- AuSnSbTe3 in P21/m, (010) surface, 4.3 Å film: vdW-DF2 (remark: doubtful: it includes the strain energy of another functional's geometry) E_surf 0.12 J m-2
- Ta4RhCo(101) surface in #124, 3.9 Å thick film: HSE06 (remark: doubtful: it includes the strain energy of another functional's geometry) E_surf 2.81 J m-2
- Mn2Zn5(100) surface in #15, 11.7 Å thick film: HISS (remark: not the ground state; doubtful: it includes the strain energy of another functional's geometry) E_surf 1.07 J m-2
- Ag3GaAl2(010) surface in #59, 4.4 Å thick film: r2SCAN E_surf 1.10 J m-2